When neodymium dioxymonocyanamide in P-3m1 is calculated with r2SCAN+D4, the V/N is 15.6 Å³/atom.

When SnOs2Dy2 in C2/c is calculated with DFT-PBEsol (remark: 4f levels left out), the computed band-gap energy is 0.00 eV.

We ran PBEsol, at the ground state's structure on tristrontium silicate in P4/ncc and found that its estimated EC − E_5d(Ce³⁺) is 1.14 eV.

We ran DFT (r2SCAN) on Mg4KP3 in Cmcm and found that its formation energy from the elements is -0.83 eV atom⁻¹.

We ran DFT (r2SCAN) on a (101)-oriented Sr11As6O2 surface in P-4m2 (remark: may be polar) and found that its surface energy per unit area is 0.69 J/m².

We ran HSE06+D3 on Ca4Cd5O9HF in P-3m1 and found that its computed smallest direct gap is 2.22 eV, its computed band gap including spin-orbit coupling is 2.21 eV, its density ρ is 5.88 g cm⁻³ and its energy relative to competing phases is 27 meV atom⁻¹.

When TiMg4Na2F14 in C2/m is calculated with DFT (r2SCAN), the formation energy from the elements is -3.63 eV atom⁻¹.

When Na2Ti3Cl8 in R-3m is calculated with r2SCAN+U, the formation energy from the elements is -1.94 eV atom⁻¹.

We ran DFT (r2SCAN) on a (0001)-oriented GdSi62P surface in R3m and found that its surface energy per unit area is 1.41 J/m².

We ran r2SCAN+U on Al2Ni7O10 in P-1 and found that its shear modulus G is 110 GPa and its Young modulus is 277 GPa.

When Al3MgLiSi9O24 in R3 is calculated with hybrid DFT (HSE06), the computed smallest direct gap is 6.06 eV.

When silver sulphide in P43212 is calculated with hybrid DFT (HSE06), the computed smallest direct gap is 0.36 eV. When Ag2S (low-temperature monoclinic, P21/c) is measured, the band gap is 1.0 eV (298 K).

When Li3Ta8Ru3Ir5Sn3Ge5 in R3m is calculated with DFT (r2SCAN), the density ρ is 12.62 g cm⁻³ and the cohesive energy is 6.18 eV atom⁻¹.

We ran r2SCAN+rVV10 on Bi2Sn3Pt4Zr5K2Te2 in I-4m2 and found that its density ρ is 8.40 g cm⁻³, its cohesive energy is 5.27 eV atom⁻¹ and its density of states at the Fermi level is 0.021 per eV per atom.

When V2TiMgO8 in C2/m is calculated with hybrid DFT (HSE06), the total magnetic moment per atom is 0.00 μ_B/atom.

When TiBi6O14 in R32 is calculated with DFT (r2SCAN), the V/N is 14.9 Å³/atom.